- NaCl-type NPr: r2SCAN+SOC (remark: The undoped crystal's own electrons and holes change the coefficient by 10 μV/K or more up to 10¹⁹ per cm³ at 300 K, up to 10²⁰ at 600 K and up to 10²⁰ at 900 K, and the second set's often at heavier doping and lower temperature too. Those values, of which some even have their sign reversed, hang on the gap, and on giving electrons and holes the same relaxation time. r2SCAN usually makes a gap too narrow. In the DFT code and without spin-orbit coupling, HSE06 gives these bands a gap of 0.54 eV) undoped conductivity over relaxation time (300 K) 1.1 ×10¹⁸ per Ω m s, undoped conductivity over relaxation time (600 K) 5.2 ×10¹⁸ per Ω m s, undoped conductivity over relaxation time (900 K) 12 ×10¹⁸ per Ω m s
- Au2BaSSe3Si (P1, triclinic): r2SCAN+SOC (remark: The undoped crystal's own electrons and holes change the coefficient by 10 μV/K or more up to 10¹⁸ per cm³ at 900 K, and the second set's often at heavier doping and lower temperature too. Those values hang on the gap, and on giving electrons and holes the same relaxation time. r2SCAN usually makes a gap too narrow. HSE06 gives these bands a gap of 1.41 eV) undoped conductivity over relaxation time (600 K) 0.00022 ×10¹⁸ per Ω m s, undoped conductivity over relaxation time (900 K) 0.0093 ×10¹⁸ per Ω m s
- Bi4GeTe6S (P-3m1): HSE06+SOC undoped conductivity over relaxation time (300 K) 0.20 ×10¹⁸ per Ω m s, undoped conductivity over relaxation time (600 K) 1.1 ×10¹⁸ per Ω m s, undoped conductivity over relaxation time (900 K) 2.4 ×10¹⁸ per Ω m s
- IrSbSe4 (C2/m, monoclinic): HSE06+SOC undoped conductivity over relaxation time (best conducting, 600 K) 0.0018 ×10¹⁸ per Ω m s, undoped conductivity over relaxation time (best conducting, 900 K) 0.067 ×10¹⁸ per Ω m s, undoped conductivity over relaxation time (second, 600 K) 0.00057 ×10¹⁸ per Ω m s, undoped conductivity over relaxation time (second, 900 K) 0.028 ×10¹⁸ per Ω m s, undoped conductivity over relaxation time (third, 600 K) 0.00056 ×10¹⁸ per Ω m s, undoped conductivity over relaxation time (third, 900 K) 0.024 ×10¹⁸ per Ω m s
- BiScO4 (Cmmm): HSE06+SOC undoped conductivity over relaxation time (a, 900 K) 0.00010 ×10¹⁸ per Ω m s, undoped conductivity over relaxation time (b, 900 K) 5.9e-05 ×10¹⁸ per Ω m s, undoped conductivity over relaxation time (c, 900 K) 7.7e-05 ×10¹⁸ per Ω m s
- ZrNb3O6 (R-3): HSE06+SOC undoped conductivity over relaxation time (900 K) 5.4e-05 ×10¹⁸ per Ω m s
- FeGeS (P21/c, monoclinic): r2SCAN+SOC (remark: The undoped crystal's own electrons and holes change the coefficient by 10 μV/K or more up to 10¹⁹ per cm³ at 600 K and up to 10²⁰ at 900 K, and the second set's often at heavier doping and lower temperature too. Those values, of which some even have their sign reversed, hang on the gap, and on giving electrons and holes the same relaxation time. r2SCAN usually makes a gap too narrow) undoped conductivity over relaxation time (300 K) 0.00025 ×10¹⁸ per Ω m s, undoped conductivity over relaxation time (600 K) 0.11 ×10¹⁸ per Ω m s, undoped conductivity over relaxation time (900 K) 0.93 ×10¹⁸ per Ω m s
- NaPd3Si2 (Imm2, orthorhombic): HSE06+SOC undoped conductivity over relaxation time (a, 300 K) 200 ×10¹⁸ per Ω m s, undoped conductivity over relaxation time (a, 600 K) 200 ×10¹⁸ per Ω m s, undoped conductivity over relaxation time (a, 900 K) 190 ×10¹⁸ per Ω m s, undoped conductivity over relaxation time (b, 300 K) 240 ×10¹⁸ per Ω m s, undoped conductivity over relaxation time (b, 600 K) 240 ×10¹⁸ per Ω m s, undoped conductivity over relaxation time (b, 900 K) 240 ×10¹⁸ per Ω m s